DFT results

| crystal | space group | case | theory | remark | result |
|---|---|---|---|---|---|
| InAl3N4 | Pm | C substituting for N (site 2 of 8), 1 in 16 | r2SCAN+D4 | - | net spin magnetic moment per cell 1 Bohr magnetons; maximum site-projected spin moment 0.449 Bohr magnetons |
| Mg₃VO₄ | Pm3̄m, No. 221 | Va_V⁰, 32-atom cell | SCAN | doubtful: the moment doesn't fit the electron count, so bands are partly filled on this k-mesh | net spin magnetic moment per cell 1.439 Bohr magnetons; maximum site-projected spin moment 2.406 Bohr magnetons |
| NbVO₅ | Pmn2₁, No. 31 | Mo_Nb, 25% Mo | DFT (PBEsol) | - | net spin magnetic moment per cell 0.934 Bohr magnetons |
| Bi₂Sb₂S₃Te₃ | - | Vac_Bi⁰ in a sheet, 20-atom cell | optB86b-vdW | doubtful | net spin magnetic moment per cell 0.220 Bohr magnetons; maximum site-projected spin moment 0.017 Bohr magnetons |